Simulation summary

UIr₂Si₂ [P4/nmm, no. 129], nonmagnetic calculation by DFT (r2SCAN) -> density 13.78 g/cm³, E_coh per atom 6.65 eV per atom, N(EF) 0.775 per eV per atom
MgMnAu₅Zn₃ [R3m, no. 160] by DFT (r2SCAN) -> ΔEf -0.31 eV per atom
BaZr₂TeSe₃ [I4/mmm, no. 139] by r2SCAN+rVV10 -> mean atomic volume 28.3 Å³ per atom
crystal of ZnO with sodium doping of 10^17 per cm³, thermally annealed at 900 °C following 1000 °C growth at anion share 1 under hydrogen at 10^0 bar by HSE (33% exact exchange) with charged-cell correction (remark: hydrogen from H2 or its compound with the anion, whichever gives it the lower chemical potential) -> acceptor ionization energy 0.508 eV
Au on Pd(100) (strain +2%, substrate temperature 330 K, deposition rate 0.05 ML/s) by PBE hop and exchange barriers with kinetic Monte Carlo -> fraction of atoms exchanged into the seed layer 0.1 %
BOCl (100) [P2₁/c, no. 14] by r2SCAN+D4 -> surface energy γ 0.10 J/m²
RbNdO2 [R-3m] by DFT (r2SCAN) (remark: 4f moments left out) -> net magnetic moment μ 0.00 μB per atom
ScIrAs [P4/nmm, no. 129] by r2SCAN+rVV10 -> net magnetic moment μ 0.00 μB per atom
ScMg₂ [P3̄m1, no. 164] by DFT-PBE -> ΔEf 0.00 eV per atom
Sm₃Cu₄Ge₄ [Immm, no. 71] by DFT (r2SCAN) -> density 8.25 g/cm³, energy relative to the most stable decomposition products -1 meV per atom, N(EF) 0.21 per eV per atom
Ba₄Sr₂Al₉ [R3̄m, no. 166] by DFT (r2SCAN) -> ΔEf -0.28 eV per atom
NaCl-type ErP by DFT (r2SCAN) (remark: 4f moments left out) -> net magnetic moment μ 0.00 μB per atom
Ba₂PI [R3̄m, no. 166] by hybrid DFT (HSE06) -> theoretical minimum direct band gap 1.91 eV
NiGe₂ [Cmce, no. 64] by DFT-PBEsol -> ΔEf -0.23 eV per atom
CsCuThTe₃ [Cmcm, no. 63] by DFT (r2SCAN) -> density 6.03 g/cm³, energy relative to the most stable decomposition products -52 meV per atom, E_coh per atom 4.10 eV per atom
Cs20K6Si6O25 [R-3], no spin by DFT (r2SCAN) -> theoretical minimum direct band gap 1.35 eV
Th3P4-type Ti₃N₄ [I4̄3d, no. 220] by DFT (r2SCAN) -> theoretical bandgap energy 0.52 eV [observed: Ti3N4 (phase not stated): optical gap 0.93 eV]
Li₂BeO₂ [I4̄2d, no. 122] by DFT (r2SCAN) -> ΔEf -2.31 eV per atom
Na3TaTe4 [I-43m] by r2SCAN+rVV10 -> ΔEf -0.74 eV per atom
NaGe2N3 [Cmc21] by DFT (r2SCAN) -> mean atomic volume 12.2 Å³ per atom
Y₂NiIn [Amm2, no. 38] by DFT (r2SCAN) -> density 6.07 g/cm³, energy relative to the most stable decomposition products 161 meV per atom, E_coh per atom 4.19 eV per atom, N(EF) 0.81 per eV per atom
Pt₂Be (001) [I4/mmm, no. 139] by DFT-PBE -> work function 5.37 eV
NV⁻ (cap: Ge) in 3C-SiC (¹³C: 1.8%, ²⁹Si: 1.6%) at strain ε = (+1, +1, 0)% by r2SCAN hyperfine tensors in a cluster-correlation expansion -> inhomogeneous dephasing time T2* 0.998 µs, T2,echo 1.85 ms
BaIrBe [P4/nmm, no. 129] by r2SCAN+rVV10 -> mean atomic volume 21.8 Å³ per atom